{"compound": "ScY4SiTe5", "space_group": "No. 12", "method": "MACE-MPA-0 (machine-learned potential)", "S-wave velocity of the polycrystalline material [km s⁻¹]": 2.478, "Debye temperature Θ_D from the average sound velocity [K]": 261.4}
{"compound": "Pt3TiSSe7", "space_group": "No. 8", "system": "neutral selenium-site vacancy (V_Se) (site 3 of 7), 24-atom cell", "method": "rVV10", "remark": "doubtful: it relaxed to a cell whose proportions differ from the given one's by over 8%", "DOS within ~0.4 eV of E_F [states/eV per atom]": 0.408}